Calculated properties

CuGa3Mg3 [No. 12] was studied in r2SCAN, where its partial DOS of Cu 3d states at E_F per eV and Cu atom equals 0.084, its partial DOS of Ga 4s states at E_F per eV and Ga atom equals 0.055 and its partial DOS of Ga 4p states at E_F per eV and Ga atom equals 0.50.

Within r2SCAN, Ce2N4W [No. 139] is found to have a partial DOS of Ce 5d states at E_F per eV and Ce atom of 0.077, a partial DOS of Ce 4f states at E_F per eV and Ce atom of 1.51, a partial DOS of W 5d states at E_F per eV and W atom of 0.33 and a partial DOS of N 2p states at E_F per eV and N atom of 0.068.